First-principles data

Crystal & Symmetry & Theory & Remark & Enthalpy of mixing ΔH$_{mix}$ from the P$\bar{3}$m1 end members Na$_{3}$HF$_{2}$ and Na$_{3}$HCl$_{2}$ [meV per atom] \\
\hline
Na$_{6}$H$_{2}$ClF$_{3}$ & Cm & r2SCAN+D3(BJ) & doubtful: it includes the strain energy of another functional's geometry & 41.93 \\